Calculated properties

Crystal, Symmetry, System, Method, Remark, Result
Ru3V5, "P4/mmm, tetragonal", ε_biax = +1.5% in the (001) plane, PET-OMat-S (machine-learned potential), -, ΔE vs. the undeformed cell 7.426 meV per atom; average in-plane stress (tensile positive) 5.854 GPa
ZnMg2O3, "I4/mmm, tetragonal", ε_biax = +0.5% in the (100) plane, MACE-MPA-0 (machine-learned potential), -, ΔE vs. the undeformed cell 0.508 meV per atom; average in-plane stress (tensile positive) 1.639 GPa
BeNaKGeCl6, "R3, rhombohedral", "+2% equibiaxial strain in (0001), other strain components zero", PET-OMat-S+D3(BJ) (machine-learned potential), doubtful: it relaxed to a cell whose proportions differ from the given one's by over 8%, ΔE vs. the undeformed cell 2.318 meV per atom; average in-plane stress (tensile positive) 0.634 GPa
Li6PO5I, "F-43m, cubic", "+3% equibiaxial strain in (001), other strain components zero", r²SCAN, -, ΔE vs. the undeformed cell 7.675 meV per atom; average in-plane stress (tensile positive) 3.963 GPa
Cu2ZnSiSe4, Pmn21, +2% biaxial strain in the (010) plane, r²SCAN, -, ΔE vs. the undeformed cell 6.487 meV per atom; average in-plane stress (tensile positive) 2.455 GPa
MgCaSr2Cl8, "Cmmm, orthorhombic", ε_biax = +1% in the (100) plane, MACE-MPA-0 (machine-learned potential), -, ΔE vs. the undeformed cell 1.151 meV per atom; average in-plane stress (tensile positive) 0.604 GPa
Pb2CdS3, I4/mmm, "+1.5% biaxial strain in the (110) plane, other dimensions held", PBEsol, -, ΔE vs. the undeformed cell 4.272 meV per atom; average in-plane stress (tensile positive) 1.949 GPa
SnGe4Si7, Cm, "-3% biaxial strain in the (010) plane, other dimensions held", r²SCAN, -, ΔE vs. the undeformed cell 28.55 meV per atom; average in-plane stress (tensile positive) -7.319 GPa
MoAs2, Cmc21, +1% biaxial strain in the (001) plane, PET-OMat-S (machine-learned potential), -, ΔE vs. the undeformed cell 2.766 meV per atom; average in-plane stress (tensile positive) 2.500 GPa
Sn4PbS5, "R-3m, rhombohedral", under uniaxial strain of +2.4% in the [0001] direction, mBEEF, -, ΔE vs. the undeformed cell 2.298 meV per atom; stress along the uniaxial loading direction (positive for tension) 1.212 GPa
HfZr5C6, C2/m, +2.25% biaxial strain in the (100) plane, PET-OMAD-S (machine-learned potential), -, ΔE vs. the undeformed cell 16.76 meV per atom; average in-plane stress (tensile positive) 9.661 GPa
Mn2CoFe3, "C2/m, monoclinic", ε_biax = +0.8% in the (001) plane, MEAM (force field), -, ΔE vs. the undeformed cell 0.962 meV per atom; average in-plane stress (tensile positive) 1.679 GPa
Al3Sb2As, "Cmcm, orthorhombic", under uniaxial strain of +2.4% in the [001] direction, PET-MAD-S 1.6 (machine-learned potential), -, ΔE vs. the undeformed cell 2.606 meV per atom; stress along the uniaxial loading direction (positive for tension) 1.633 GPa
ZnCdS2, "P3m1, trigonal", ε_biax = +1% in the (0001) plane, PET-OMAD-S+D3(BJ) (machine-learned potential), -, ΔE vs. the undeformed cell 1.535 meV per atom; average in-plane stress (tensile positive) 1.131 GPa
Cd3HgSe2Te2, "R3m, rhombohedral", ε_biax = -2% in the (10-10) plane, PET-OMAD-S (machine-learned potential), -, ΔE vs. the undeformed cell 4.832 meV per atom; average in-plane stress (tensile positive) -1.223 GPa
CdMg2GeS4, "Cm, monoclinic", ε_biax = +1% in the (001) plane, vdW-DF-C09, doubtful, ΔE vs. the undeformed cell 1.911 meV per atom; average in-plane stress (tensile positive) 1.618 GPa